| crystal | system | theory | result |
|---|---|---|---|
| first intermediate in HF-induced Si–O bond rupture in water for a Si(OH)3–OSiH3 cluster representing SiO2 | 4 further explicit waters, etchant at 1 mol/L, associative path; at this point: adduct | B3LYP-D4/C-PCM | d(Si–O) for the bond to the leaving group 1.760 Å; d(Si–F) of the new bond 1.736 Å; angle θ between the newly formed bond and the bond to the leaving group (LG) 179 degrees |
| the second transition state in the aqueous cleavage of the Si-O bond of Si(OCH3)2(CH2OC(O)(CH2CH2CH3))-OCH3 by acid hydrolysis with H3O⁺ | 3 further explicit waters, etchant at 1 mol/L, associative path; at this point: Si-O breaks and H transfer | B3LYP-D4/C-PCM | d(Si–O) for the bond to the leaving group 2.425 Å; absolute value of the imaginary frequency 85 cm-1 |
| TS2 (SiF3-OSi(OH)2F + H3PO4, Si–O cleavage, SiO2 cluster model, aq.) | 3 further explicit waters, etchant at 1 mol/L, associative path; at this point: Si-O forms | B3LYP-D4/C-PCM | d(Si–O) for the bond to the leaving group 1.677 Å; absolute value of the imaginary frequency 75 cm-1; forming Si–O bond distance 2.922 Å; bond angle between the attacking and departing groups 71 degrees |
| TS1 for aqueous H3PO4-assisted Si–O hydrolysis of the SiO2 model cluster Si(OH)3-OSi(OH)3 | 3 further explicit waters, etchant at 1 mol/L, associative path; at this point: Si-O forms | B3LYP-D4/C-PCM | d(Si–O) for the bond to the leaving group 1.631 Å; absolute value of the imaginary frequency 159 cm-1; forming Si–O bond distance 2.283 Å; bond angle between the attacking and departing groups 81 degrees |
| first intermediate in the aqueous cleavage of the Si-O bond of Si(OH)3-OSi(OH)F2 (a cluster model of SiO2) by acid hydrolysis with H3O⁺ | 3 further explicit waters, etchant at 1 mol/L, associative path; at this point: adduct | B3LYP-D4/C-PCM | d(Si–O) for the bond to the leaving group 1.712 Å |
| Si(OH)3-OSi(OH)3 cluster model of SiO2 at the second transition state of NH3-mediated Si–O bond hydrolysis in water | 3 further explicit waters, etchant at 1 mol/L, associative path; at this point: Si-O breaks | B3LYP-D4/C-PCM | d(Si–O) for the bond to the leaving group 2.301 Å; absolute value of the imaginary frequency 179 cm-1 |
| second intermediate in the aqueous cleavage of the Si-O bond of Si(OSiH3)2F-OSiH3 (a cluster model of SiO2) by HF with HCl | 3 further explicit waters, etchant at 1 mol/L, its parts already together, associative path; at this point: adduct | B3LYP-D4/C-PCM | d(Si–O) for the bond to the leaving group 1.949 Å |
| second transition state in the aqueous cleavage of the Si-O bond of Si(OSiH3)2(NH2)-OSiH3 (a cluster model of silicon oxynitride) by F⁻ | 3 further explicit waters, etchant at 1 mol/L, associative path; at this point: Si-O breaks | B3LYP-D4/C-PCM | d(Si–O) for the bond to the leaving group 2.533 Å; absolute value of the imaginary frequency 85 cm-1 |
| the first transition state in the aqueous cleavage of the Si-O bond of SiH3-OSiH3 (a cluster model of hydrogen silsesquioxane) by HF with H3O⁺ | 3 further explicit waters, etchant at 1 mol/L, its parts already together, associative path; at this point: Si-F forms and 2 H transfers | B3LYP-D4/C-PCM | d(Si–O) for the bond to the leaving group 1.770 Å; absolute value of the imaginary frequency 177 cm-1; forming Si–F bond distance 2.081 Å; bond angle between the attacking and departing groups 180 degrees |
| third transition state in the aqueous cleavage of the Si-O bond of Si(NH2)3-OSiH3 (a cluster model of silicon oxynitride) by HF2⁻ | 3 further explicit waters, etchant at 1 mol/L, associative path; at this point: Si-O breaks and H transfer | B3LYP-D4/C-PCM | d(Si–O) for the bond to the leaving group 2.302 Å; absolute value of the imaginary frequency 115 cm-1 |
| third intermediate in the aqueous cleavage of the Si-O bond of Si(OH)2-O in the ring Si(OH)2O(Si(OH)2O)3 (a cluster model of SiO2) by HF with H3O⁺ | 3 further explicit waters, etchant at 1 mol/L, its parts already together, associative path; at this point: adduct | B3LYP-D4/C-PCM | d(Si–O) for the bond to the leaving group 1.967 Å; d(Si–F) of the new bond 1.699 Å; angle θ between the newly formed bond and the bond to the leaving group (LG) 177 degrees |
| the second transition state in the aqueous cleavage of the Si-O bond of Si(CH3)(OCH3)(CH2OC(O)(C(CH3)(=CH2)))-OCH3 by acid hydrolysis with H3O⁺ | 3 further explicit waters, etchant at 1 mol/L, associative path; at this point: Si-O breaks and H transfer | B3LYP-D4/C-PCM | d(Si–O) for the bond to the leaving group 2.329 Å; absolute value of the imaginary frequency 145 cm-1 |
| third transition state in the aqueous cleavage of the Si-O bond of SiF3-OSi(OH)3 (a cluster model of SiO2) by water (helped by H3PO4) | 3 further explicit waters, etchant at 1 mol/L, associative path; at this point: 2 H transfers | B3LYP-D4/C-PCM | d(Si–O) for the bond to the leaving group 1.826 Å; absolute value of the imaginary frequency 521 cm-1 |
| second transition state in the aqueous cleavage of the Si-O bond of SiH2(OSiH3)-OSiH3 (a cluster model of hydrogen silsesquioxane) by HF2⁻ | 3 further explicit waters, etchant at 1 mol/L, associative path; at this point: Si-O breaks and H transfer | B3LYP-D4/C-PCM | d(Si–O) for the bond to the leaving group 1.959 Å; absolute value of the imaginary frequency 101 cm-1 |
| intermediate in the aqueous cleavage of the Si-O bond of Si(OSiH3)2F-OSiH3 (a cluster model of SiO2) by HO2⁻ (keeping its O-O bond) | 3 further explicit waters, etchant at 1 mol/L, associative path; at this point: adduct | B3LYP-D4/C-PCM | d(Si–O) for the bond to the leaving group 1.664 Å |
| second transition state in the aqueous cleavage of the Si-O bond of SiH(OSiH3)2-OSiH3 (a cluster model of hydrogen silsesquioxane) by HF with H3O⁺ | 3 further explicit waters, etchant at 1 mol/L, its parts already together, associative path; at this point: Si-O breaks | B3LYP-D4/C-PCM | d(Si–O) for the bond to the leaving group 2.255 Å; absolute value of the imaginary frequency 58 cm-1 |